compound & space group & system & theory & remark & result \\
\hline
amorphous oxide of In and Zn in the atomic ratio 5:1 & - & O atom (bonded to 4 In; 3.25 Å from the defect) at an O vacancy (charge 0; the missing O was bonded to 4 In; nearest metals In at 1.9 Å, In at 1.9 Å, In at 2.3 Å, In at 2.4 Å and In at 3.8 Å) & r2SCAN & such values missed their lab check; a learned potential made the glass; it may ionize in a larger cell & ¹⁷O quadrupole coupling C_Q (eQV_zz/h) 2.45 MHz; quadrupolar asymmetry 0.40 \\
Sc/V co-substituted HfO2 (monoclinic, P21/c) with cation fractions of 3.12% and 3.12%, respectively & - & stress-free, one quasi-random Hf30ScVO64 cell & r2SCAN & not checked against measurements & short lattice constant of the pseudocubic cell 5.107 Å; length of the middle pseudocubic axis 5.159 Å; length of the longest pseudocubic cell edge 5.307 Å \\
the gas-phase ligand exchange Mo((CH3)3CN)2Cl2 + BH3 → MoH((CH3)3CN)2Cl + BH2Cl & - & - & ωB97M-V//ωB97X-D3(BJ) & not checked against measurements & reaction enthalpy ΔHr (298 K) 19.3 kJ/mol; ΔrG(100 °C, 1 bar) 10.5 kJ/mol; ΔrG(200 °C, 1 bar) 8.0 kJ/mol; ΔrG(300 °C, 1 bar) 5.5 kJ/mol; ΔrG(400 °C, 1 bar) 3.0 kJ/mol \\
gas-phase dissociative ionization e⁻ + ScH(tBu)2 → Sc(tBu)2⁺ (rearranged) + H + 2 e⁻ & - & - & B2GP-PLYP-D3(BJ)//ωB97X-D3(BJ) & not checked against measurements & 0 K thermochemical threshold energy 8.00 eV \\
amorphous ZrF4 model & - & top Zr atom (originally bonded to 6 F) carrying 2 C2H5 (the surface has 2 F fewer), 1.39 nm² cell & r²SCAN+rVV10 & one site of one small amorphous model & QTAIM charge of the Zr atom 2.49 e; summed ligand Bader charge -0.86 e; outward displacement of the Zr atom 0.17 Å; smallest bond length linking the zirconium atom to the surface 2.16 Å; number of unbroken bonds between the Zr atom and the surface 5 \\
Mo(110), with half a layer of O in threefold hollows (2×1) & - & C atom (in C12H10Co2O6; bonded to O, C and 2 Co) of reacted dicobalt hexacarbonyl tert-butylacetylene (rearranged), coverage 0.55 per nm² & PBEsol ΔSCF on r²SCAN+rVV10 geometries & not checked against measurements; other products may be lower & core-level C 1s binding-energy shift (relative to C bonded to O and Co in gaseous CCTBA, a mean over 6 such atoms, after adding the adsorbate-free surface's work function) -2.61 eV \\
Hf(NH2)CpCl3 adsorbed on Hf/N-terminated HfN(100) & - & - & r²SCAN+rVV10//rev-vdW-DF2 & the same calculation in rev-vdW-DF2 missed its lab check & E_form (ref. Hf(s), CH4(g), HCl(g), NH3(g), H2(g)) -4.63 eV \\
amorphous In-Zn oxide (In:Zn = 2:1) & - & O atom (bonded to 4 In; 3.91 Å from the defect) at an O vacancy (charge +2; the missing O was bonded to 3 In; nearest metals In at 2.3 Å, In at 2.3 Å, In at 2.4 Å, Zn at 3.1 Å and In at 3.6 Å) & r2SCAN & not checked against measurements; a learned potential made the glass; without the cell's charged background, about 0.2 eV higher per unit of positive charge; with the core hole its sign may differ & ΔEB(O 1s, initial state) with respect to the pristine-film O average -0.02 eV; O 1s BE shift (initial state only, same atom, defective minus pristine) 0.19 eV \\
m-ZrO2 & - & Y(Zr), charge +1, spin 1, about C1 symmetry, nucleus: Zr with 7 O at 2.09 to 2.17 Å, 2.17 Å from the atom with the most spin & DD-PBE0 on HSE06 geometries & a lower, rearranged state exists; the isotropic part lacks core polarization & axial hyperfine parameter b of ⁹¹Zr (defined by A∥ = a + 2b) 0.20 MHz \\
film of Hf0.5Zr0.5O2 on SiO2-covered Si(001) & - & Hf atom (bonded to 1 H at 1.86 Å and 6 O at 2.00 to 2.52 Å; bonded to the added H; 0.9 Å into the amorphous SiO2 from the SiO2/Hf0.5Zr0.5O2 interface nearest the channel's lower face) at interstitial H (charge -1; 1.8 Å into the amorphous SiO2 from the SiO2/Hf0.5Zr0.5O2 interface nearest the channel's lower face) in a stack & r²SCAN ΔSCF on HSE06 geometries & atoms' shifts narrowly missed their lab check; one small model of the interface; without the defect, a final state kept from drawing electrons into an empty level; a final state kept from drawing electrons into an empty level; the frozen core made Hf's shifts 21% too large in test molecules & Hf 4f core-level shift relative to the same atom in the defect-free structure -1.09 eV \\
NbC & Fm-3m & interstitial O, O takes a site of C and pushes that atom out, under 1 bar of O2, if no compound forms & RPBE on rescaled r²SCAN geometries & not checked against measurements; the defect's cell may have distorted, which slightly raises its energy & log₁₀ solubility of O (O/host atomic ratio) at 100 °C -28.0; log₁₀ solubility of O (O/host atomic ratio) at 400 °C -16.9; log₁₀ solubility of O (O/host atomic ratio) at 800 °C -11.7 \\
amorphous Ga-Zn oxide (Ga:Zn = 2:1) & - & O atom (bonded to 2 Ga and 1 Zn; 3.62 Å from the defect) at interstitial H (charge +1; as a hydroxyl; nearest metals Ga at 2.4 Å, Zn at 2.5 Å, Ga at 2.6 Å, Ga at 3.0 Å and Ga at 3.1 Å) & r2SCAN & not checked against measurements; a learned potential made the glass; without the cell's charged background, about 0.2 eV higher per unit of positive charge; with the core hole its sign may differ & ΔEB(O 1s, initial state) with respect to the pristine-film O average -0.29 eV; O 1s BE shift (initial state only, same atom, defective minus pristine) -0.12 eV \\
alpha-Al2O3 & - & Hf(Al)–Cl(O) pair, charge +1, spin 1/2, about C1 symmetry, nucleus: Cl with 3 Al at 2.13 to 2.27 Å and 1 Hf at 2.37 Å, part of the defect, 2.37 Å from the atom with the most spin & r²SCAN on HSE06 geometries & - & ³⁵Cl NQCC 13.9 MHz; atomic spin population (Voronoi partitioning) 0.066 electrons \\
AlIr & Pm-3m, cubic & V(Al)^× & optB86b-vdW on r²SCAN geometries & not checked against measurements & formation energy relative to bulk Al 1.32 eV \\
HfC & Fm-3m & dissolved Pt, rich limits set by the pure elements or spontaneous vacancies, ignoring other compounds & RPBE on r²SCAN geometries & the same calculation in r2SCAN missed its lab check & activation energy for C-vacancy-mediated diffusion at equilibrium under Hf-rich conditions, referenced to the most stable site 3.47 eV; activation energy for C-vacancy-mediated diffusion at equilibrium under C-rich conditions, referenced to the most stable site 5.35 eV \\
gaseous ZrF4(OMe2) & - & name: (dimethyl ether)tetrafluorozirconium & binary-encounter-Bethe (BEB) theory on G0W0 levels//ωB97X-D3(BJ) & not checked against measurements & peak electron-impact total ionization cross section (TICS) 15.8 Å²; electron energy E_max at peak ionization cross section 100 eV \\